Simulation summary

Ca₂YZn₃ [P4/mmm, No. 123] was studied in PET-MAD-S 1.6 (machine-learned potential) (remark: without LO-TO splitting), where its highest zone-center phonon equals 175 cm-1.

Zr₂TaNbGe₂ [Immm, No. 71] (-3% equibiaxial strain in (001)) was studied in HSE06 (remark: without LO-TO splitting), where its highest zone-center phonon equals 306 cm-1.

LuGeTe [P4/nmm, No. 129] was studied in PET-MAD-S 1.6 (machine-learned potential) (remark: without LO-TO splitting), where its highest zone-center phonon equals 146 cm-1.

Within HISS, La₂NiGaC [P4/mmm, No. 123] (remark: without LO-TO splitting) is found to have a highest zone-center phonon of 800 cm-1.